First-principles data

Task: estimate the optB88-vdW result for CdIr<sub>2</sub>Sc (space group Fm-3m, cubic).
Answer: density of states within about 0.2 eV of the Fermi level 0.504 states/eV per atom and mean Fermi velocity 6.417 10⁵ m/s

Q: What does HSE06 give for InB2N3 (space group P63/m)?
A: The mean electron mass is 0.31 electron masses.

Q: What does r²SCAN-L give for HS<sub>2</sub>V (space group R3m, rhombohedral)?
A: The hole mass (harmonic mean over directions) is 1.707 m_e.

Q: What does HSE06 give for CrN<sub>6</sub>TiZr<sub>4</sub> (space group C2/m, monoclinic)?
A: The net moment is 0.18 μB per atom.

Task: estimate the rev-vdW-DF2 result for BiI<sub>2</sub> (space group C2/m, monoclinic).
Answer: volume 41.1 Å³ per atom

Q: What does PET-OMat-S (machine-learned potential) give for H<sub>6</sub>LiMnNa<sub>2</sub> (space group P-3m1, trigonal)?
A: The energy of formation is -0.18 eV per atom.

Q: What does r²SCAN-L give for CNbZr (space group P-3m1, trigonal) (P = 2.5 GPa)?
A: The volume is 15.4 Å³ per atom.

Task: estimate the GFN1-xTB (tight binding) result for CN<sub>3</sub>Ti<sub>4</sub> (space group Cmmm, orthorhombic) (-1.6% uniaxial deformation along [010]).
Answer: energy relative to the unstrained cell 2.121 meV/atom and uniaxial stress, positive in tension -4.777 GPa

Q: What does r2SCAN give for STe<sub>5</sub>Zn<sub>6</sub> (space group P3m1, trigonal) (+3% (10-10) biaxial strain)?
A: The energy relative to the unstrained cell is 14.38 meV/atom and the mean in-plane stress, positive in tension is 2.785 GPa.

Q: What does PBEsol give for Hf<sub>4</sub>NiPd<sub>7</sub>Zn<sub>4</sub> (space group P-43m, cubic)?
A: The energy of formation is -0.62 eV per atom.

Task: estimate the r²SCAN+rVV10 result for B<sub>2</sub>BaIn<sub>2</sub>O<sub>7</sub> (space group Cmcm, orthorhombic).
Answer: mean electron mass 0.44 electron masses

Task: estimate the PBEsol+DMFT result for monoclinic aluminum niobate.
Answer: largest lasting moment of a d shell in the paramagnet 0.000 μB and largest instantaneous moment of a d shell 1.373 μB